First-principles data

DFT (PBE) run on B6Sb [Pm-3m] finished: volume = 11 Å³/atom
DFT (r2SCAN) run on ordered Cs0.25Na0.25Li0.5N3 [C2/m] finished: calculated electronic band gap = 3.1 eV
DFT (PBE) run on Rb3FeO4 [I-42m] finished: total magnetic moment per atom = 0.0 μ_B/atom
r²SCAN+U run on CsCo2F7 [I4/mcm] finished: maximum local magnetic moment = 3.09 μB, saturation magnetisation μ_0M_s = 0.00 T, FM stabilisation energy against the most favourable competing order = -134 meV per magnetic atom
DFT (r2SCAN) run on YGaO3 [P63/mmc] finished: heat of formation = -3.0 eV per atom
DFT (r2SCAN) run on K6TiTe4 [Pmn21] (remark: the magnetic order is undecided) finished: maximum local magnetic moment = 1.61 μB, saturation magnetisation μ_0M_s = 0.05 T, FM stabilisation energy against the most favourable competing order = 0.0 meV per magnetic atom
r²SCAN+rVV10 run on K2CuPdCl6 [P21/m] finished: maximum local magnetic moment = 0.58 μB, saturation magnetisation μ_0M_s = 0.00 T, FM stabilisation energy against the most favourable competing order = -6.7 meV per magnetic atom
r²SCAN+U+rVV10 run on MoO3·2H2O [P1] finished: volume = 11 Å³/atom